First-principles data

Compound  Space group  System  Theory  Remark  Result
LaAg6Al6  C2/m  neutral silver vacancy (V(Ag)) (site 1 of 3), 26-atom cell  r²SCAN  -  mean radial displacement of the defect's first coordination shell (positive outward) -0.008 Å; greatest distance moved by any host atom 0.106 Å
GeBi2Se4  R-3m  freestanding sheet, 1 layer  r2SCAN+rVV10  -  E_vac − E_VBM 5.87 eV
RbSc5Se8  C2/m  -  PET-OMat-S (machine-learned potential)  -  ΔE_f -1.69 eV per atom
double perovskite Ba2EuSbO6  -  cesium substitutional on barium (Cs(Ba)), 1 in 8  PBEsol  -  unit-cell parameter a 8.472 Å; avg. dopant–NN distance (12 neighbors) 3.106 Å; volume change per atom -0.189 %
La4PdAg3  Pmm2  neutral Ag-on-La antisite (next to 3 Ag and 4 Pd), 32-atom cell  r²SCAN  -  density of states N(E) averaged over approximately E_F ± 0.4 eV 0.902 states/eV per atom
Ba2Pd3Ga4Sn  C222  neutral hydrogen at an interstitial site (H(i)), 30-atom cell  HISS  -  density of states N(E) averaged over approximately E_F ± 0.4 eV 0.382 states/eV per atom
ScIn5N6  P3m1  neutral indium vacancy (V(In)) (site 4 of 5), 36-atom cell  r²SCAN  -  computed maximum bandgap in the neighbourhood of the Fermi energy 0.293 eV; computed occupied-unoccupied gap 0.293 eV
Cd2BiSbO6  R3  -  SevenNet-l3i5 (machine-learned potential)  -  elastic stiffness coefficient c44 30.05 GPa; maximum phonon frequency at Γ (simulation cell) 624.6 cm⁻¹; enthalpy of mixing ΔH_mix from the R3 end members CdBiO3 and CdSbO3 -125.4 meV/atom; Hill-averaged Poisson ratio 0.345; polycrystalline longitudinal sound velocity 4.474 km/s; transverse acoustic velocity v_T in polycrystalline form 2.179 km/s
CaZrP2  R-3m  -  HSE12s  -  density of states N(E) averaged over approximately E_F ± 0.4 eV 0.091 states/eV per atom
V2RhPt  Cmmm  neutral vanadium vacancy (Vac(V)), 32-atom cell  r²SCAN  -  density of states N(E) averaged over approximately E_F ± 0.4 eV 0.917 states/eV per atom
VMoAs4  Cm  (010) facet, 8.2 Å film  HSE12s  doubtful: it includes the strain energy of another functional's geometry  surface energy σ 1.55 J/m²
CoO8Cl2  R-3  sheet, 1 layer  rVV10  -  ΔE_f -0.04 eV per atom
ordered Mg0.875Zn0.125O  Pmmm  -  MS-PBEl  -  computed maximum bandgap in the neighbourhood of the Fermi energy 4.328 eV; computed occupied-unoccupied gap 4.328 eV
SrCaHgAs2  Cmc21  (110) facet, 12.7 Å film  HSE06  -  computed direct gap E_g,dir 1.073 eV
In5AlAs6  R3  neutral arsenic vacancy (V(As)) (site 3 of 4), 48-atom cell, from the pure elements  r2SCAN+SOC  doubtful: it includes the strain energy of another functional's geometry  defect formation energy 2.71 eV
GaAl3As2Sb2  P3m1  (11-20) surface, 4.2 Å film  PBEsol  -  E_vac − E_VBM 5.46 eV